Ar diffusion along the Σ11 (113)[1-10] symmetric tilt grain boundary in fcc Rh / RPBE (remark: the same calculation in r2SCAN missed its lab check) / Em(Ar_Rh–V_Rh) along [1-10] 2.35 eV / Em(Ar_Rh–V_Rh) along [33-2] 2.76 eV